Calculated properties

PET-MAD-S 1.6+D3(BJ) (machine-learned potential) run on ClF₇H₄Na₄ in Cm finished: volume = 11.8 Å³/atom
r²SCAN run on CrMnO₈Sb₂ in Cmmm (remark: not the ground state) finished: largest spin moment on one atom = 3.485 μB
HSE run on Cl₅Cs₂In in P4/mmm, substitutional tellurium on the chlorine site (6-fold site), 1 in every 20 substituted (remark: doubtful) finished: calculated widest gap near the Fermi level = 1.614 eV
r²SCAN run on As₄Au₄C₈TaZr₁₅ in P3m1 finished: lattice constant a = 6.812 Å, lattice constant c = 13.22 Å
HSE12s+SOC run on ScPt2In, (110) film, about 7 Å thick finished: density of states within about 0.2 eV of the Fermi level = 0.306 states/eV per atom
r²SCAN run on CaLa₅(110) slab in P4/mmm, 10.3-Å-thick slab finished: work function = 2.75 eV
HSE run on Au₃Hf₂(110) slab in I4/mmm, 4.9-Å-thick slab finished: work function = 4.30 eV
r²SCAN run on Au₄Pd₃(010) slab in Immm, 9.8-Å-thick slab finished: calculated band gap = 0.00 eV